Calculated properties

[r²SCAN] cubic TiIrPdCu (#216): length of lattice vector a = 6.067 Å, ρ = 12.20 g/cc, average nearest-neighbor distance = 2.627 Å
[CAM-B3LYP+SOC] In2Ga2AlSb5 (R3m): calculated direct gap E_g,dir = 2.182 eV
[optB86b-vdW] rhombohedral ScNiF6 (#148), at a pressure of 6 GPa: magnetic moment per atom = 0.12 Bohr magnetons per atom
[SCAN+rVV10] triclinic Pt5Sn (#2): electronic density of states near the Fermi level (within about 0.4 eV) = 0.745 states/eV per atom
[r2SCAN+rVV10+SOC] orthorhombic NaLi2Zr3Rh3Sn3 (#44), at a pressure of 12 GPa: volume = 15.7 Å³/atom
[CHGNet 0.3.0 (machine-learned potential)] monoclinic Cu2In (#15): volume = 15.2 Å³/atom
[MS0] rhombohedral YZrN2 (#166): volume = 13.1 Å³/atom
[PET-OMat-S (machine-learned potential)] orthorhombic Ga2Al2N3As (#35): lowest ω_opt(Γ) (< 0 if imaginary) = 124.6 cm⁻¹